Task: estimate the r²SCAN result for CrPt2 (Immm) (remark: not the ground state; doubtful).
Answer: density of states within about 0.2 eV of the Fermi level 0.840 states/eV per atom and mean Fermi velocity 3.749 10⁵ m/s